Calculated properties

transition state of the gas-phase protolysis Pt(MeCp)(CH3)3 + CH3CH2OH → Pt(CH3CH2O)(CH3)3 + MeCpH, singlet path; MeCpH: 1-methylcyclopentadiene; ωB97X-D3(BJ); unsigned imaginary frequency ν_i: 579 cm^-1; sum of Hirshfeld charges on the atoms of the first reactant: 0.18 e
2H-WSe2 (P63/mmc) with 6.25% of the Se atoms replaced by Br (2.0×10²¹ cm⁻³), bulk layered crystal, periodic array of neutral dopants, at the undoped r2SCAN+rVV10 lattice, no spin-orbit coupling; HSE06 on r2SCAN+rVV10 geometries (remark: this method missed its lab check); optical effective mass for the same electron doping modeled by a rigid Fermi-level shift in the undoped host: 0.582 mₑ; unscreened ħω_p (undoped host, rigid bands, same electron concentration): 2.18 eV
Mo3Si (Pm-3n), S interstitial defect, under 1 bar each of H2S and H2, if no compound forms; r2SCAN (remark: not checked against measurements); log₁₀ c_eq (dissolved S atoms per host atom, T = 100 °C): -81.2; log₁₀ c_eq (dissolved S atoms per host atom, T = 400 °C): -45.9; log₁₀ c_eq (dissolved S atoms per host atom, T = 800 °C): -29.4
(001)-oriented silicon (2×1 surface, bare apart from the active site), band of the C-H stretch of CH bonded to three Si (one mode per cell) at the reacting site before the step Cl* + H* → HCl(g) (at the two atoms of one dimer (Si-Cl and C-H)), 2.4 nm² cell; rev-vdW-DF2; wave number (harmonic): 2912 cm^-1
amorphous In-Ga-Zn oxide (In:Ga:Zn = 10:1:1), O atom (neighbours In at 2.13 Å (which has 4 O), In at 2.21 Å (5 O), In at 2.38 Å (6 O), In at 2.40 Å (5 O); 2.5 Å from the defect) at an O vacancy (charge +2; the missing O was bonded to 4 In; nearest metals In at 2.3 Å, In at 2.5 Å, In at 2.5 Å, In at 3.1 Å and In at 3.6 Å); r2SCAN ΔSCF (remark: not checked against measurements; a learned potential made the glass; without the cell's charged background, about 0.2 eV higher per unit of positive charge); O 1s chemical shift in binding energy, referenced to the average of all O sites in the defect-free film: 0.42 eV
uncovered (111) face of rhodium, surface Rh atom (bonded to 9 Rh, and to Cl of the adsorbate; level with the adsorbate-free surface's top heavy atom; one of 4 alike) beside intact adsorbed WCl5, coverage 1.01 per nm²; r2SCAN on r2SCAN+rVV10 geometries (remark: includes a rearrangement of the slab; may be in another magnetic state; at best metastable, as a reacted form is lower); ground-state q_Bader(Rh): 0.04 e; Bader atomic charge q(Rh) in the core-hole final state, hole charge counted: -0.07 e; full span of initial-state Rh 3d5/2 XPS shifts within the set of like atoms (highest − lowest): 0.06 eV
H-terminated diamond(100)-(2×1), one H per dimer atom, etch step (*C)2(*CH)CH + HF(g) → (*C)(*CH)CHF + *CH (HF breaking the C-C back bond), 1.01 nm² cell; transition-state theory on HSE06-D3(BJ)//r2SCAN+rVV10 (remark: r2SCAN+rVV10 missed its lab check on barriers); common logarithm of the rate in s⁻¹ per empty site for crossing the barrier from the gas at 1 Torr and 25 °C: -75.3; common logarithm of the rate in s⁻¹ per empty site for crossing the barrier from the gas at 1 Torr and 250 °C: -41.8; common logarithm of the rate in s⁻¹ per empty site for crossing the barrier from the gas at 1 Torr and 600 °C: -23.9; log10 of the rate constant in s⁻¹ for reaction from the adsorbed state at 25 °C: -69.0
interstitial H in amorphous In-W oxide (In:W = 5:1), 165-atom sample no. 5; r2SCAN + transition-state theory (remark: a learned potential made the glass; not checked against measurements); H/D isotope effect on diffusivity (D_H/D_D) at 100 °C: 1.6; H/D isotope effect on diffusivity (D_H/D_D) at 200 °C: 1.5; H/D isotope effect on diffusivity (D_H/D_D) at 300 °C: 1.5; H/D isotope effect on diffusivity (D_H/D_D) at 400 °C: 1.5
RuO2 (P42/mnm), Ar_i migration; r2SCAN (remark: not checked against measurements; run without spin, though r2SCAN would give the crystal moments; the small cell strains the interstitial, raising its energy; reaching this path from the most stable site may cost more); classical migration barrier in the [001] direction (no zero-point correction): 0.70 eV; [001] migration barrier ΔE_mig including zero-point vibrational energy (ZPVE): 0.69 eV
gaseous HfH(NMe2)2, name: bis(dimethylamido)hydridohafnium; binary-encounter-Bethe (BEB) theory on G0W0 levels//ωB97X-D3(BJ) (remark: not checked against measurements); Maxwell-averaged electron ionisation rate coefficient ⟨σv⟩ at T_e = 2 eV: 2e-15 m³/s; Maxwell-averaged electron ionisation rate coefficient ⟨σv⟩ at T_e = 3 eV: 9.9e-15 m³/s; Maxwell-averaged electron ionisation rate coefficient ⟨σv⟩ at T_e = 5 eV: 4.5e-14 m³/s; Maxwell-averaged electron ionisation rate coefficient ⟨σv⟩ at T_e = 10 eV: 1.9e-13 m³/s
GaP (F-43m), C on P's site at the Ga core of the 30° Shockley partial, Burgers vector 1/6⟨112⟩, line along ⟨110⟩, glide plane (111), core structure: glide set, with its core atoms paired along the line, one defect per 15.4 Å of line; HSE06 on r2SCAN geometries (remark: the same calculation in r2SCAN missed its lab check in Si; includes the potential of a charged line, which depends on the cell); binding energy to the dislocation in charge state -1 (positive = attractive): 0.09 eV
Mg-alloyed rock-salt BaO containing 1 Mg in place of Ba per 16 formula units, stress-free, space group R3m, pseudocubic axes a ≤ b ≤ c; r2SCAN+rVV10 (remark: this method missed its lab check; the cell is polar, so this may be a frozen ferroelectric's response); soft-mode wavenumber along a: 129 cm^-1; soft-mode frequency (E ∥ b): 129 cm^-1; soft-mode frequency ω_s in the c direction: 129 cm^-1; soft-mode share of the a-axis lattice permittivity: 0.37; fractional soft-mode contribution to ε_ion along b: 0.37; soft-mode dielectric strength normalised to the sum over all polar phonons (E ∥ c): 0.37
amorphous oxide of Ga and Zn in the atomic ratio 1:5, O atom (neighbours Ga at 1.82 Å (which has 4 O), Zn at 1.94 Å (4 O), Zn at 1.96 Å (4 O)), defect-free, quenched sample 7, 1 eV broadening, energy scale calibrated to ZnO's measured peak; LAK with a full core hole on r2SCAN geometries (remark: such values missed their lab check; a learned potential made the glass); photon energy at which the O K-edge absorption cross section first reaches 0.25 Mb: 532.05 eV; O K-edge XAS intensity-weighted average energy (IWAE, 528–548 eV): 538.48 eV; position of the 1st of 3 absorption peaks at the O K edge: 534.1 eV; O K-edge NEXAFS peak energy (2nd peak out of 3): 536.6 eV; photon energy at the 3rd of 3 O K-edge absorption maxima: 546.0 eV
the aqueous cleavage of the Y-O bond of Y(OH)2(H2O)-OSi(OH)3 (a cluster model of a silicate of Y) by water, 3 further explicit waters, in pure water, hydrolysis; LC-ωPBE-D3(BJ)/SMD//B3LYP-D4 (remark: this method missed its lab check; includes the metal's uptake of water; the metal may hold too few waters; forms with a further bridge, which can be much lower, were left out); transition-state Gibbs energy with respect to the separated reactants (Y–O scission, 25 °C): -9.5 kJ mol⁻¹
α-cristobalite SiO2(101) with 4.9 single silanols per nm², band of the O-H stretch of hydrogen-bonded OH bonded to Si (one mode per cell) at the reacting site before the step O-HfCl3* + N2H4 → O-HfCl2(NHNH2)* + HCl (earlier: HfCl4 binds at O-H and loses Cl as HCl), 1.6 nm² cell; r2SCAN+rVV10 (remark: such values missed their lab check in r2SCAN+rVV10); wave number (harmonic): 3634 cm^-1; harmonic wavenumber with deuterium substituted for hydrogen: 2647 cm^-1
gallium on the hafnium site near the interface of a-HfO2 on a-In3GaZn2O8, 5.8 Å into the amorphous HfO2 from interface 2, at a site bonded to 6 O; TASK (remark: one site in one model; involves a charge at which the stack's own anions bond to each other; the same calculation in HSE06 missed its lab check); effective electron correlation energy, U_eff, of the defect in charge state 0: -0.57 eV
interstitial H atom in the vicinity of the a-ZrO2/a-Al2O3 interface, 4.2 Å into the amorphous ZrO2 from interface 2, bonded to 1 O at charge +1, bonded to 2 Zr at charge -2; HSE06 (remark: one site in one model; the glass itself may hold the carrier; this method missed its lab check); E(-1/-2) − E_V, with E_V of amorphous ZrO2: 4.83 eV; CTL (-1/-2) depth below the a-ZrO2 CBM: 0.23 eV; E(-1/-2) − E_V, with E_V of amorphous Al2O3: 4.46 eV; CTL (-1/-2) depth below the a-Al2O3 CBM: 0.98 eV
beta-Si3N4 (P63/m), Nb dopant on a Si site, charge 0, spin 1/2, about Cs symmetry; HSE06; total spin-up minus spin-down population of the N atoms: 0.19 electrons; total spin-up minus spin-down population of the Nb atoms: 0.72 electrons; total spin-up minus spin-down population of the Si atoms: 0.09 electrons
the aqueous cleavage of the Ge-Si bond of GeH(SiH3)(OH)-SiH3 (a cluster model of SiGe) by HF with H3O⁺, 3 further explicit waters, etchant at 1 mol/L, its parts already together, direct path with no adduct; ωB97M-V/SMD//B3LYP-D4 (remark: this method missed its lab check; the change with temperature is unreliable; ωB97M-V's barriers for Ge and SiGe are far above those from measured etch rates); activation free energy at 80 °C (largest rise from the reactants or any earlier minimum): 162.6 kJ mol⁻¹; log10 k (Eyring, per bond, k in s⁻¹, 80 °C, 1 M preassociated etchant): -11.2
4H-SiC(000-1) with each top C singly capped by H, 9.2 H per nm² of which are replaced by I, reaction H(surface) + HI(g) → I(surface) + H2(g), 0.98 nm² cell; HSE06//r2SCAN+rVV10 (remark: r2SCAN+rVV10 missed its lab check on metals; on the hexagonally stacked one of this polytype's two terraces; this coverage is unstable against its neighbours, or a lower structure was missed); mean energy change of the reaction on going from zero to this coverage: 2.05 eV; avg. reaction energy, initial coverage 6.1 nm⁻², final coverage as stated: 3.87 eV
hexagonal La2O3 (P-3m1), Co on La's site, charge -1, spin 3/2, about C3v symmetry, nucleus: La with 8 O at 2.35 to 3.24 Å, 5.32 Å from the atom with the most spin; DD-PBE0 on HSE06 geometries (remark: hardly checked against measurements for such a metal; the isotropic part lacks core polarization); isotropic part of the ¹³⁹La hyperfine tensor: 1.19 MHz; anisotropic ¹³⁹La hyperfine coupling constant b (A∥ = a + 2b): 0.36 MHz
HCHO(a) → HCO(a) + H(a) on Ru(0001) precovered with 0.6 p-cymene/nm², 1.59 nm² cell, cymene: p-cymene; harmonic transition-state theory on r2SCAN+rVV10//rev-vdW-DF2 (remark: the same calculation in rev-vdW-DF2 missed its lab check on clean surfaces' barriers); log10 k_fwd (s⁻¹) at 200 °C: 13.0; log10 k_fwd (s⁻¹) at 300 °C: 13.1; log10 k_fwd (s⁻¹) at 400 °C: 13.1
thermal TiCl4/SiH2I2 ALD of TiSi2 on C54-TiSi2(131) with Si/Ti termination (a < b < c setting), doses: 10 Pa for 2 s then 100 Pa for 10 s, with 5 s purges; a mean-field microkinetic model on optB88-vdW//rev-vdW-DF2 (worse than guessing on published processes) (remark: this model missed its lab check; some by-products' volatility is assumed; no growth of TiSi2; that may be false, as this functional puts deposition too far uphill); net growth per cycle (GPC) of Si at 100 °C: 0.00 atoms/nm²; net growth per cycle (GPC) of Ti at 100 °C: 0.00 atoms/nm²; net growth per cycle (GPC) of Si at 200 °C: 0.00 atoms/nm²; net growth per cycle (GPC) of Ti at 200 °C: 0.00 atoms/nm²; net growth per cycle (GPC) of Si at 300 °C: 0.00 atoms/nm²; net growth per cycle (GPC) of Ti at 300 °C: 0.00 atoms/nm²
CHOH* → COH* + H* elementary reaction on Si-terminated ZrSi2 ((021) facet, axes c < a < b); RPBE//rev-vdW-DF2; forward activation barrier from the adsorbed reactant: 1.04 eV
bare wurtzite ZnO(10-10), ordered monolayer of the carboxylic acid C7H6O2 (R-COOH → RCOO* + H*, R = phenyl, H* on a surface anion), 3.98 molecules per nm², 2 per cell; BEEF-vdW on rev-vdW-DF2 geometries (remark: this kind of calculation missed its lab check; such changes were mostly too negative); surface-dipole contribution to the work function change on coating (vacuum-level step, no band bending): -0.66 eV
Ru substitution for Si at the (114)[1-10] symmetric tilt GB in C11b-type WSi2, substituting on the most open Si site, one solute atom per 0.82 nm²; r2SCAN (remark: not checked against measurements; the solute relaxes over 1 Å off that site); ΔE_seg from a substitutional site in bulk WSi2 (negative = attractive): -2.59 eV
2×1-reconstructed Si0.5Ge0.5(100) with one H on each dimer atom, modified by adding O at 1.6 per nm², recoil ejection of SiHO from the surface, kick along the outward normal to the group SiHO as a whole with ligands that it shared with its neighbours, which has 2 Si-Ge and 1 O-Si bonds to the surface and whose Si lies 1.36 Å below the highest atom, 1.22 nm² cell at 0 K, one trajectory after a recoil of 10.34 eV; r2SCAN molecular dynamics; max. SiHO restoring force: 5.52 eV/Å; increase in SiHO height at maximum force F_max: 0.780 Å; SiHO exit angle relative to the normal as it clears the surface: 33 degrees; surface-parallel component of the SiHO translational energy at escape: 0.42 eV; kinetic part of the SiHO rovibrational energy at escape: 0.63 eV; kinetic energy in the slab upon escape of the SiHO species: 0.87 eV
adsorbate-free AlN(10-10), ordered monolayer of the carboxylic acid C7HF5O2 (R-COOH → RCOO* + H*, R = pentafluorophenyl, H* on a surface anion), 2.59 molecules per nm², 2 per cell; rev-vdW-DF2 (remark: not checked against measurements); energy change per molecule on reaction of the gas with the uncoated surface (negative if energy is released): -4.85 eV; area-normalized reaction energy with respect to the uncoated substrate and the vapor (negative values favorable): -12.6 eV/nm²
uncovered (110) face of molybdenum, band of the rock of CH3 bonded to three Mo (the higher in wavenumber of 2 such; one mode per cell) at the reacting site before the step Me* → CH2* + H* (earlier: Me is adsorbed alone), 1.1 nm² cell; r2SCAN+rVV10 (remark: not checked against measurements); absolute IR intensity A per cell (E-field perpendicular to the surface): 0.0 km/mol
InGaZnO4 (P2/m), complex formed by an O interstitial and an O interstitial, with its cations ordered, net spin 1 μB at charge +1 and 0 μB at charge 0; HISS + one-dimensional multiphonon theory with HSE06 coupling (remark: one charge is never the lowest (negative U); the pair isn't bound at some charges; one vibration describes it poorly; the carrier changes its orbital on the way; from an extrapolated curve; such values missed their lab check badly, and real capture can be far faster); direct NMP hole capture cross section, 300 K, charge state 0: 2.1e-15 cm²
monoclinic HfO2, complex formed by a Si dopant on a Hf site and a W dopant on a Hf site, charge 0, spin 1, about C1 symmetry, nucleus: O with 1 W at 2.03 Å and 2 Hf at 2.05 to 2.14 Å, 2.03 Å from the atom with the most spin; HSE06; isotropic ¹⁷O hyperfine constant A_iso: -1.87 MHz; ¹⁷O anisotropic hfi parameter (A∥ − a)/2: -2.56 MHz; ¹⁷O nuclear quadrupole coupling e²Qq/h: 2.23 MHz; electric field gradient asymmetry parameter: 0.66; spin density integrated over the atom's Voronoi cell: 0.044 electrons; p contribution to the site's PAW-sphere spin magnetisation: 0.009 electrons
Al (Fm-3m), complex formed by a B interstitial defect and a monovacancy; LAK + defect scattering theory; specific residual resistivity (dilute limit): 4.10 μΩ cm per at.%